Computed values

RPA, on RPBE's structures gives the (0001) surface of Hf2In2C [R-3m] (sites: 1) an adsorption energy of H in the RPA of 0.27 eV. r2SCAN meta-GGA predicts that Zr5ThC4N2 [P21/m] has a density of 7.73 g/cm³, an energy above competing phases of 56 meV/atom, a cohesive energy of 7.46 eV/atom and a states at Fermi level of 0.22 per eV per atom.